| Compound | System | Functional | Remark | Net Ru growth per cycle (200 °C) [atoms/nm²] | Net Ru growth per cycle (300 °C) [atoms/nm²] |
|---|---|---|---|---|---|
| thermal ALD of Ru on Ru(0001) from Ru(hfac)2(CO)2, then AlH3(N(CH3)3) | doses: 10 Pa for 2 s then 100 Pa for 10 s, with 5 s purges, hfac: hexafluoroacetylacetonate | a mean-field microkinetic model on rev-vdW-DF2 (worse than guessing on published processes) | this model missed its lab check; the model has no sink for the precursor's carbon, so any that stays limits growth; by-products leave only because the model's crowding weakens their binding; the cycles deposit an excess of the co-reactant's metal, with solid AlN favoured; the co-reactant alone keeps depositing its own metal | 0.0062 | 0.00 |